Computed values

crystal	symmetry	experiment	functional	remark	result
lead sulfide	I4/m	PbS (Fm-3m): cohesive energy 137 kcal/mol; PbS (cubic, Fm-3m): density 7.6 g/cm³ (298 K)	r²SCAN	-	volumetric mass density 6.90 g/cm³; cohesive energy per atom 3.52 eV per atom
Tl2BaS2	R-3m	-	HSE06	-	calculated minimum direct band gap 2.27 eV
HoRh2Si2	I4/mmm	-	r²SCAN	-	volumetric mass density 8.82 g/cm³; energy above the lowest-energy combination of other phases -102 meV per atom; total density of states (TDOS) at EF 0.43 per eV per atom
LaLuBiO2	C2/m	-	r2SCAN+rVV10	-	ΔEf -2.9 eV per atom
KAcS2	R-3m	-	r2SCAN+rVV10	-	atomic volume 31 Å³ per atom
calcium metaborate-I	-	density 2.715 g/cm³ (single crystal, X-ray density, X-ray diffraction)	r²SCAN	-	volumetric mass density 2.71 g/cm³; energy above the lowest-energy combination of other phases 22 meV per atom; cohesive energy per atom 6.60 eV per atom
NaAg(IO3)2	P2_1/c	-	HSE06	-	calculated bandgap energy 4.2 eV
In2SCl3	R-3m	-	r2SCAN+rVV10	-	calculated bandgap energy 0.6 eV
Hg3Cl2	I4/mmm	-	r2SCAN+rVV10	-	calculated bandgap energy 1.9 eV
TiReTc	Cmcm	-	PBEsol	-	volumetric mass density 12.64 g/cm³; total density of states (TDOS) at EF 0.51 per eV per atom
Ti4Tc2C5	P-3m1	-	r²SCAN	-	bulk resistivity at room temperature 67 micro-ohm cm
Te2SO7	Pmn21	-	r2SCAN+D4	without LO-TO splitting	highest optical phonon frequency at Γ 1181 cm^-1